Simulation summary

According to r²SCAN, CoReV₂ (Fm3̄m, no. 225) has a density ρ of 11.10 g/cm^3, a formation energy with respect to competing phases of 49 meV atom⁻¹, an energy of cohesion of 5.66 eV per atom and a density of states at the Fermi level of 0.40 per eV per atom.